Computed values

Compound, Method, Remark, Result
PdBi2 contact to 3C-SiC(001), r2SCAN with HSE06 band edges, this method failed its lab check, n-type Schottky barrier 0.53 eV; p-type Schottky barrier 1.69 eV
Hf3Si2 on InAlP2(110), r2SCAN with HSE06 band edges, this method failed a lab check: a barrier's change between two contacts on one III–V crystal; this method failed a lab check: a barrier's change between two nitrides or other such compounds on Si or Ge, n-type Schottky barrier 0.90 eV; p-type Schottky barrier 1.33 eV
P63/mmc CrSb(0001) on Pm-3m TbHg(110), r2SCAN+rVV10, -, work of interfacial separation 2.29 J m-2; shortest interatomic distance across the interface 2.82 Å; CPD 0.97 eV
Pmn2_1 Cu3AsS4(010) covered by P6/mmm YSi2(11-20), r2SCAN+rVV10, -, shortest interatomic distance across the interface 2.11 Å; interface dipole potential step ΔV -1.24 eV
R-3 ZnTiO3(10-14) covered by Ia-3 In2O3(110), r2SCAN+rVV10, -, work of interfacial separation 1.56 J m-2; shortest interatomic distance across the interface 1.86 Å; interface dipole potential step ΔV -0.94 eV
P63mc KSnAs(10-10) on Pm-3m CsPbCl3(100), r2SCAN+rVV10 with HSE06 band edges, -, hole barrier from KSnAs into CsPbCl3 0.97 eV
Fm-3m NdN(100)/Pnma Cs2S(100) heterointerface, r2SCAN+rVV10 with HSE06 band edges, 4f levels left out, hole barrier from NdN into Cs2S 0.92 eV; electron barrier from Cs2S into NdN -1.80 eV
"InxAl1−xP (x = 0.625)/Ge1−xSnx (x = 0.0625) heterojunction, strained to Ge (110)", HSE06 with spin–orbit coupling, -, hole barrier from In0.625Al0.375P into Ge0.9375Sn0.0625 -1.299 eV; calculated band gap of In0.625Al0.375P 2.075 eV; calculated band gap of Ge0.9375Sn0.0625 0.482 eV